DFT results

formula & system & method & harmonic wavenumber of the lowest-frequency vibrational mode [1/cm] \\
\hline
gaseous Pt(C8H5F3NO)2 (C8H5F3NO has SMILES [O-]C(=Cc1ccccn1)C(F)(F)F) & from the P-1 crystal, 2 f.u. per primitive cell & rev-vdW-DF2 & 16 \\
gaseous Ga2Br6 & from the crystal with space group P21/c, 2 formula units per primitive cell & rev-vdW-DF2 & 1 \\
gaseous Li2(diglyme)(hfac)2(H2O) & from the crystal with space group P-1, 2 formula units per primitive cell, an ordered model of a disordered crystal & rev-vdW-DF2 & 8 \\
gaseous Hf(C6H10NO2)2(OtBu)2 (C6H10NO2 has SMILES CC([O-])=CC(=O)N(C)C) & from the crystal with space group C2/c, 2 formula units per primitive cell, hypothetical packing copied from the Ti analogue & rev-vdW-DF2 & 11 \\